Computed values

Within r²SCAN, tetragonal Al4CuAs3Te2(001) [I-4m2] is found to have a surface energy of 0.38 J/m².

The (001) surface of NbVZn4Ga2 [P4/mmm] was studied in r²SCAN, where its surface energy equals 1.78 J/m².

Aurivillius-phase W2Bi2O9(310) [Pbcn] was studied in r²SCAN, where its surface energy equals 0.62 J/m².

monoclinic Cs3ScB2O6(102) [P21] was studied in r²SCAN, where its surface energy equals 0.26 J/m².

Within r²SCAN, monoclinic Te8Se(201) [C2] is found to have a surface energy of 0.13 J/m².

rhombohedral InGeSe(0001) [R-3m] was studied in r²SCAN+rVV10, where its surface energy equals 0.13 J/m².

rhombohedral HgNbHf2B4(0001) [R-3m] was studied in r²SCAN, where its surface energy equals 1.68 J/m².

Within r²SCAN+rVV10, hexagonal SnKSb(10-12) [P63mc] (remark: may be polar) is found to have a surface energy of 0.56 J/m².

Within r²SCAN, rhombohedral GaPdO2(01-12) [R-3m] is found to have a surface energy of 1.04 J/m².

Within r²SCAN, tetragonal WAl2N4(101) [I-42d] is found to have a surface energy of 1.78 J/m².

Within r²SCAN, monoclinic Ga3CuZr2(310) [Cm] is found to have a surface energy of 1.69 J/m².

The (201) surface of LaSeS [Pnma] was studied in r²SCAN, where its surface energy equals 0.49 J/m².

Within r²SCAN+rVV10, trigonal Zn2LiKAs2(10-11) [P-3m1] is found to have a surface energy of 0.51 J/m².

Within r²SCAN+rVV10, the (103) surface of BeIn6As4Se4 [P-42m] is found to have a surface energy of 0.67 J/m².

Within r²SCAN+rVV10, monoclinic Ga2Au4Na(10-2) [P21/c] is found to have a surface energy of 0.97 J/m².

Within r²SCAN, tetragonal GeTa8TeO25(101) [I-4] is found to have a surface energy of 1.06 J/m².

rhombohedral Ta2YCaO3N3(02-21) [R3] was studied in r²SCAN, where its surface energy equals 1.46 J/m².

The (10-13) surface of DyCuSi [P63/mmc] was studied in r²SCAN, where its surface energy equals 1.54 J/m².

rhombohedral Zr3Pb4GeO12(0001) [R3m] was studied in r²SCAN, where its surface energy equals 0.82 J/m².

tetragonal Be3P2Se2(103) [I41/amd] was studied in r²SCAN+rVV10, where its surface energy equals 1.00 J/m².

trigonal Nb6Mg3O11(0001) [P-3m1] was studied in r²SCAN+rVV10 (remark: may be polar), where its surface energy equals 1.83 J/m².

Within r²SCAN+rVV10, trigonal YNa2O2(0001) [P-3m1] is found to have a surface energy of 0.52 J/m².

Within r²SCAN, hexagonal Be4Co3B2(11-21) [P-62m] (ISPIN = 1) is found to have a surface energy of 2.17 J/m².

The (11-1) surface of ReOsGaAl2Si [C2] was studied in r²SCAN (remark: may be polar), where its surface energy equals 2.14 J/m².